A neutral Si antisite on the Fe site (next to 6 Fe, 1 Ge and 6 Si) in Fe4Si3Ge (space group No. 146) (32-atom cell) was studied in r²SCAN (remark: doubtful: the moment doesn't fit the electron count, so bands are partly filled on this k-mesh), where its net spin moment of the cell equals 10.53 μB and its largest spin moment on one atom equals 1.568 μB. A neutral Al vacancy defect in Al2SiO5 (space group No. 63) (48-atom cell) was studied in LDA, where its net spin moment of the cell equals 0.928 μB and its largest spin moment on one atom equals 0.626 μB. Within LDA, a B-for-Ge substitution (site 1 of 3) in SnGe3Si2N8 (space group No. 6) (1 in 6) (remark: doubtful) is found to have a net spin moment of the cell of 0.339 μB and a largest spin moment on one atom of 0.136 μB. Within PBEsol, a N-for-O substitution in rutile germanium(IV) oxide (space group No. 136) (under -2% of biaxial strain in the (001) plane, 1 in 16) is found to have a net spin moment of the cell of 1 μB.